First-principles data

At the LDA level, W2TlInO2Br8 [P-1] (remark: doubtful: it includes the strain energy of another functional's geometry) shows an energy of mixing from WTlOBr4 and WInOBr4 in the C2/m structure of -1.562 meV/atom.